Relaxed structures from a DFT study of one Mn atom on free-standing monolayer h-BN with a single B vacancy, at 4% biaxial tension

They can include metastable forms and reference structures, such as a clean host or a free molecule. Learned potentials proposed many of the starting structures, and made any amorphous part.

A slab (B35MnN36, net moment 2 μB), relaxed in r2SCAN+rVV10:
72
Lattice="15.5963 0 0 -7.7981 13.5068 0 0 0 14" pbc="T T F"
B 5.224 0.006 6.637
B 7.795 0.001 6.634
N 5.215 1.508 6.642
N 7.804 1.501 6.638
B 9.103 2.25 6.643
B 6.51 2.255 6.639
N 9.104 3.748 6.644
N -1.311 3.818 6.639
N 1.337 3.842 6.631
N 3.916 3.769 6.638
N 6.509 3.752 6.639
B -2.609 4.532 6.637
B 2.627 4.549 6.627
B 5.211 4.506 6.636
B 7.806 4.498 6.64
B 10.401 4.497 6.643
B 0.008 4.552 6.632
N -2.605 6.022 6.631
N -0.001 6.035 6.626
N 2.608 6.029 6.625
N 5.203 6 6.632
N 7.803 5.994 6.64
N 10.4 5.997 6.639
B 6.501 6.741 6.636
B 9.1 6.742 6.64
B -1.305 6.77 6.628
B 1.3 6.77 6.625
B 3.901 6.752 6.627
B 11.694 6.754 6.634
N -3.896 8.247 6.633
N 3.88 8.233 6.625
N 6.491 8.231 6.639
N 9.1 8.237 6.644
N -1.305 8.262 6.629
N 1.288 8.259 6.626
B -2.602 9.004 6.631
B -0.009 9.008 6.627
B 2.584 8.994 6.625
B 5.171 8.956 6.628
B 10.404 8.98 6.638
N 5.138 10.427 6.632
N -5.177 10.469 6.643
N -2.595 10.502 6.632
N -0.011 10.504 6.629
N 2.569 10.489 6.627
B -3.885 11.247 6.639
B 3.858 11.223 6.633
B -1.301 11.257 6.631
B 1.281 11.251 6.628
N 3.833 12.731 6.639
N -3.856 12.755 6.642
N -1.292 12.757 6.633
N 1.279 12.751 6.631
B 2.567 13.499 6.637
B 2.664 0.007 6.686
N 2.624 1.528 6.682
N 10.397 1.496 6.65
N 13.008 1.493 6.703
B 11.705 2.246 6.667
B -1.294 2.335 6.699
B 3.919 2.267 6.651
B 1.344 2.37 6.695
N 11.701 3.753 6.65
B 7.794 8.981 6.653
N 7.785 10.472 6.685
B 6.415 11.158 6.7
B 9.123 11.198 6.687
B 5.125 13.457 6.703
N 0.048 1.762 6.798
N 6.291 12.583 6.807
N -6.342 12.668 6.764
Mn 15.567 0.017 7.375
